## La2WO6 (Pmn21)
r2SCAN results
root-mean-square displacement of La along one axis at 298 K: 0.080 Å
root-mean-square displacement of W along one axis at 298 K: 0.067 Å
root-mean-square displacement of O along one axis at 298 K: 0.100 Å

## Sr₄CoSbO₈ (Cmmm), T/K = 300
r2SCAN+U results
lattice thermal conductivity κL: 1.8 W m-1 K-1
isotope-pure lattice thermal conductivity (LTC): 1.8 W m-1 K-1
phonon thermal conductivity for a grain size of 100 nm: 1.6 W m-1 K-1
lattice heat diffusivity: 0.74 mm²/s
CV per unit volume: 2.44 MJ/(m³ K)
heat-capacity-weighted anharmonic phonon linewidth as a percentage of frequency: 6.3

## AuInSnSe₃ (Cmcm)
r2SCAN+rVV10 results
ω_max: 231 cm⁻¹
highest zone-center longitudinal optical phonon frequency: 231 cm⁻¹
average phonon frequency: 114 cm⁻¹
TD derived from the average phonon frequency: 219 K
widest phononic band gap: 8 cm⁻¹
zero-point vibrational energy: 21.3 meV/atom

## tetragonal Ruddlesden-Popper Sr3Hf2O7 (I4/mmm), holes
HSE06+SOC results
peak relaxation-time-normalized power factor at 300 K: 10 ×10¹⁰ W/(m K² s)
peak relaxation-time-normalized power factor at 600 K: 29 ×10¹⁰ W/(m K² s)
peak relaxation-time-normalized power factor at 900 K: 39 ×10¹⁰ W/(m K² s)